A Ru atom (in C10H9Ru; bonded to 10 C) of the adsorbed product of the step RuCp2 → C10H9Ru* + H* (RuCp2 dissociates at a C-H bond of a ring) on Ru(0001)-(2×2) with 0.25 ML of O in hcp sites (coverage = 0.99/nm2) was studied in r²SCAN on r²SCAN+rVV10 geometries (remark: the product may have lower forms), where its Bader charge of Ru (ground state) equals 0.65 e, its Bader charge of Ru (with the core hole, counting its charge) equals 0.38 e and its adsorbate's gain of Bader electrons with the core hole (which overstates the charge transfer) equals 0.69.